Within HISS, the (10-11) surface of CaMg3 in P63/mmc (7.9 Å film) is found to have a work function of 3.46 eV.
Within N12, FeSb2O6(100) in P42/mnm (7.0 Å film) is found to have a work function of 5.90 eV.
Within r²SCAN, a (10-10) surface slab of Ca2YGa6 (about 13 Å thick ({11-20} on the underlying hexagonal axes), with Sc for the outermost Ca) is found to have a work function of 4.59 eV.
The (100) surface of Y3GeTe2 in Immm (8.4 Å film) was studied in HISS, where its work function equals 3.27 eV.
Within r²SCAN, BaPd2Ge(11-20) in P63/mmc (4.4 Å film) (remark: doubtful) is found to have a work function of 3.32 eV.
Within PBEsol, the (110) surface of BaIrP in Cmce (9.1 Å film) is found to have a work function of 3.01 eV.
The (010) surface of Ge5Si3C2 in Imm2 (5.4 Å film) was studied in r²SCAN, where its work function equals 4.74 eV.
Within LDA, the (100) surface of Sr2AgAl in P21/m (11.9 Å film) is found to have a work function of 2.08 eV.
BaNi3(11-20) in R-3m (4.1 Å film) was studied in HSE06 (remark: doubtful), where its work function equals 2.82 eV.
Within LDA, the (101) surface of Zr4NiBi2 in I4/mcm (11.5 Å film) is found to have a work function of 3.81 eV.
Ti2Au(001) in I4/mmm (5.6 Å film) was studied in r2SCAN+rVV10, where its work function equals 4.13 eV.
The (11-20) surface of VTlF2 in R-3m (8.2 Å film) was studied in r2SCAN+D3(BJ)-ATM, where its work function equals 2.94 eV.
Within SOGGA, the (101) surface of Sc5Ru4Au in P4/mmm (9.4 Å film) is found to have a work function of 3.41 eV.
Within LDA, TaPd3(001) in P21/m (9.0 Å film) is found to have a work function of 4.99 eV.
Sr2PdIn2(010) in C2/m (8.8 Å film) was studied in r2SCAN+SOC, where its work function equals 3.13 eV.
BaNiGe(001) in Cmce (15.4 Å film) was studied in PBEsol, where its work function equals 3.97 eV.